Simulation summary

[LDA on r²SCAN+rVV10 geometries] a free-standing (011) film of 4 cation layers cut from polar orthorhombic (Pca21) HfO2, polar axis c, with 1 × (OH⁻ added on the positive face and H⁺ added on the negative face) per 37 Å² cell (remark: not checked against measurements; the bare film is only metastable): reaction energy relative to the bare film per pair of charges added to the surfaces, with uptake of H2O (negative if favorable) = -3.699 eV
[RPBE//rev-vdW-DF2] Br elimination from adsorbed NbBr5 to adsorbed NbBr4 on Si-terminated NbSi2(10-12) already carrying 6.5 Br/nm², 1.53 nm² cell (remark: the surface itself rearranges; the barrier may be far too high, as the top wasn't joined to the reactant; no saddle, as the path falls straight to the products; the reactant is unbound in this method, so this means little): E_max(proposed path) − E(adsorbed reactant) = 0.71 eV
[r²SCAN+rVV10] a-Si:H with C_H = 10 at.% (simulation cell: H12Si108), reaction Si-Si + HBr → Si-Br + H-Si of one molecule with one Si-Si bond, at the bond with the lowest transition state found (remark: barely checked against measurements; a learned potential made the glass; probably about 0.2 eV too low, to judge by coupled cluster on molecules; the molecule may have easier ways to react; the attacked bond doesn't fully break): E_TS − E(lowest state of the molecule beside the bond) = 0.30 eV
[r²SCAN on HSE06 geometries] zircon-type ZrSiO4, substitutional P on the Si site (P_Si), charge -2, spin 1/2, about C1 symmetry, nucleus: O with 2 Zr at 1.92 to 2.02 Å, 2.67 Å from the atom with the most spin (remark: this charge is never the stable one): ¹⁷O quadrupole coupling constant = 1.31 MHz, atomic spin population (Voronoi partitioning) = 0.027 electrons
[HSE06 on r²SCAN geometries] crystalline silicon (Fd-3m) doped to 1.5×10²¹ cm⁻³ with substitutional oxygen (3.12 atomic percent), periodic array of neutral dopants, at the undoped r2SCAN lattice, site symmetry mm2, no spin-orbit coupling (remark: not checked against measurements; the host is distorted throughout the cell): computed mean height above the valence band edge of the impurity band in the forbidden gap = 1.15 eV, computed lower edge of the impurity band (IB) in the bandgap relative to E_V = 0.98 eV, computed energy above the VBM of the top of the impurity band in the bandgap = 1.43 eV, electron filling of the in-gap dopant band = 0.0 %, in-gap IB weight on O = 1 %, in-gap IB weight on the NN atoms of O = 40 %
[r²SCAN+rVV10] clean AlN(000-1)-(2×2) surface with Al adatoms, reaction B(C2H5)3(g) → B(C2H5)2* + C2H5* (dissociative adsorption; B(C2H5)2 goes to the N rest atom and C2H5 to the Al adatom) at an adatom and the nearest rest atom (bare Al and bare N), 1.00 nm² cell (remark: this method missed its lab check on barriers): surface reaction barrier from the adsorbed reactant, E_act = 0.47 eV, apparent activation energy (TS relative to the separated reactants) = -1.18 eV, E_a,rev = 1.95 eV, ΔE‡_overall, largest rise from any state to a subsequent one = 0.47 eV
[r²SCAN+rVV10] a 6-atom Nb cluster on Ti(0001), unreacted with the surface (remark: this method missed its lab check; the slab's magnetism may be an artefact): E_upright/heaped − E_flat = -0.31 eV
[HSE06 on r²SCAN+rVV10 geometries] rs-Al0.67Sc0.33N with 4.17 cation% Ca and 4.17 cation% Ti, stress-free, one quasi-random Al28Sc16Ti2Ca2N48 cell (remark: this method missed its lab check): computed band-gap energy (counting any defect levels) = 2.02 eV
[harmonic transition-state theory on RPBE//rev-vdW-DF2] SiH3Cl* → SiH2Cl* + H* step on Si-terminated CoSi2(111) at an N,N'-diisopropylacetamidinate (iPr-amd) precoverage of 1.3 nm⁻², 1.49 nm² cell, iPr-amd: N,N'-diisopropylacetamidinate (remark: any barrier to entering the layer is left out; DFT didn't follow the whole path): log10 of the reactive sticking probability at 300 °C, assuming no blocking by the layer = -16.2
[ωB97M-V/SMD//B3LYP-D4 with no outer waters] aqueous conversion of [WCl2(OH)4]²⁻ (octahedral, triplet) to [WOCl2(OH)2]²⁻ (trigonal bipyramidal, singlet), balanced by liquid water (remark: not checked against measurements): ΔG° at 25 °C = 40.3 kJ/mol
[r²SCAN+rVV10] perovskite CaTiO3 with 1 In and 1 Ta both substituting for Ti per 8 formula units, lowest arrangement found, stress-free, space group P1 (remark: not checked against measurements): average length of the bonds to calcium = 2.451 Å, minimum bond length around Ca = 2.245 Å, effective coordination number (ECoN) of Ca = 7.3, maximum displacement of calcium atoms from their ideal sites = 0.35 Å, average length of the bonds to titanium = 1.954 Å, minimum bond length around Ti = 1.859 Å
[r²SCAN with half a core hole] amorphous oxide of Ga and Zn in the atomic ratio 1:5, O atom (of a hydroxyl; neighbours Zn at 1.98 Å (which has 4 O), Zn at 2.02 Å (4 O), Zn at 2.03 Å (4 O); H at 1.008 Å; 1.01 Å from the defect) at interstitial H (charge +1; as a hydroxyl; nearest metals Zn at 2.4 Å, Zn at 2.5 Å, Zn at 2.5 Å, Zn at 2.6 Å and Zn at 2.6 Å), 1 eV broadening, energy scale calibrated to ZnO's measured peak (remark: not checked against measurements; a learned potential made the glass): maximum cross-section σ_max of the 1st of 3 O K-edge absorption peaks = 0.88 Mb, O K-edge XAS peak cross-section (peak 2 of 3) = 1.56 Mb, O K-edge absorption cross section at the 3rd of 3 peaks = 0.54 Mb